- Zn3Rh3Ir3VTa2 (space group Imm2): r2SCAN+D3(BJ) density of states N(E) averaged over approximately E_F ± 0.4 eV 0.353 states/eV per atom
- HgAg2GeS4 (space group I-4): optB88-vdW ΔE_f -0.3 eV atom⁻¹
- LiRbSe (space group P4/nmm): rSCAN volume per atom 27 Å³ per atom
- SnCd5S4Se2 (space group P-3m1): PET-OMAD-S (machine-learned potential) G_H 30.41 GPa, Young's modulus E in the Hill approximation 79.77 GPa, stiffness matrix element C11 110.8 GPa, stiffness matrix element C12 50.21 GPa, stiffness matrix element C13 53.12 GPa, stiffness matrix element C33 101.3 GPa
- GeS2 (space group I-42d), at 2 GPa: r²SCAN a 5.390 Å, c-axis length 9.217 Å, theoretical density 3.393 g/cm3, ⟨d_NN⟩ 2.217 Å, shortest Ge–X distance (X in the first shell) 2.217 Å, first-shell Ge bond distance (max.) 2.217 Å [observed: GeS2 (II, I-42d) at ambient pressure: a = 5.48, c = 9.14 Å; GeS2 (orthorhombic, Fdd2) at ambient pressure: density = 2.94 g/cm³ (single crystal)]
- GaKTe2 (space group I4/mcm): GGA-PBEsol ΔE_f -0.7 eV atom⁻¹
- AgTeO (space group P1), -1% biaxial strain in the (001) plane: GGA-PBEsol first-shell O bond distance (max.) 1.913 Å, lattice strain perpendicular to the (001) planes 1.339 %
- InAlS2 (space group R-3m): GGA-PBEsol min. optical phonon freq. at Γ (imag. as negative) 33.05 1/cm
- SnNiCu2O4 (space group P2/m): revPBE0 volume per atom 12 Å³ per atom
- InAg5 (space group R32): r2SCAN-L density of states N(E) averaged over approximately E_F ± 0.2 eV 0.291 states/eV per atom
- BeTe (space group P42/mnm), +2% uniaxial strain along [110], other dimensions held: HSE computed minimum direct band gap 3.007 eV [observed: unstrained BeTe (zinc blende, F-43m): smallest direct gap = 4.1 eV (300 K, optical reflection)]
- HfTiNb2Ge2 (space group I4mm): r²SCAN ΔE_f -0.6 eV atom⁻¹
- SrCa4Mg (space group P4/mmm): SevenNet-0 (machine-learned potential) (remark: without LO-TO splitting) highest-frequency Γ mode without LO–TO splitting 168 1/cm
- AgH (space group P63/mmc): PET-OMAD-S (machine-learned potential) volume per atom 10 Å³ per atom
- Sn4NiIr (space group P4/mmm): GGA-PBEsol computed E_g 0.0 eV
- PbAg2Se2 (space group P-3m1): r²SCAN (remark: without LO-TO splitting) highest-frequency Γ mode without LO–TO splitting 162 1/cm
- InB3As2Sb2 (space group P-4m2): GGA-PBEsol ΔE_f 0.3 eV atom⁻¹
- Al4SrBaO8 (space group P1): GGA-PBEsol volume per atom 14 Å³ per atom
- AlCuSc2 (space group P4/mmm): GGA-PBEsol min. optical phonon freq. at Γ (imag. as negative) 129.2 1/cm
- GaAu2Ca2 (space group C2/m): r²SCAN density of states N(E) averaged over approximately E_F ± 0.4 eV 0.438 states/eV per atom, highest zone-center phonon frequency of the computed cell 202.2 1/cm
- InScOSe2 (space group P4/nmm): GGA-PBEsol density of states N(E) averaged over approximately E_F ± 0.2 eV 0.305 states/eV per atom, G_H 23.06 GPa, Young's modulus E in the Hill approximation 60.27 GPa, ν (Hill average) 0.307, v_L (polycrystal) 3.867 km/s, shear sound speed (polycrystalline) 2.040 km/s
- BiAg3S4 (space group I-42m): HSE (remark: doubtful) computed E_g 0.2 eV
- YInSTe (space group R3m): LDA bulk modulus 40 GPa
- zincblende MgS: GLLB-SC computed E_g 6.4 eV
- BaHfSb2 (space group R-3m): SCAN (remark: doubtful: it includes the strain energy of another functional's geometry) ΔE_f -0.8 eV atom⁻¹
- ZnRhZr2 (space group Fm-3m): HSE bulk modulus 142 GPa
- Ir4P4Te3S (space group R3), +3% biaxial strain in the (0001) plane, other dimensions held: GGA-PBEsol ΔE vs. the undeformed cell 35.77 meV per atom, mean in-plane stress (negative in compression) 10.14 GPa
- Ni2HfSi2 (space group I4/mmm), +2% uniaxial strain along [001]: HSE density of states N(E) averaged over approximately E_F ± 0.2 eV 0.352 states/eV per atom, ΔE vs. the undeformed cell 2.733 meV per atom, uniaxial stress (tension positive) 3.263 GPa
- Cd2PbSeTe2 (space group Cm), -1.5% uniaxial strain along [010]: r²SCAN min. optical phonon freq. at Γ (imag. as negative) 21.76 1/cm, mean clamped-ion dielectric constant 7.478, long-wavelength refractive index n_∞ averaged over polarisation directions 2.735
- InScTe (space group P4/nmm): LDA density of states N(E) averaged over approximately E_F ± 0.4 eV 0.792 states/eV per atom
- Mo4W5 (space group C2/m): r2SCAN+D3(BJ)-ATM volume per atom 16 Å³ per atom
- InGa5Se5S (space group Cm), at 4 GPa: r2SCAN+D3(BJ) (remark: without LO-TO splitting) highest-frequency Γ mode without LO–TO splitting 350 1/cm